## Al6Ag3Ni [P-3m1]
MACE-MPA-0 (machine-learned potential) results
K0: 86 GPa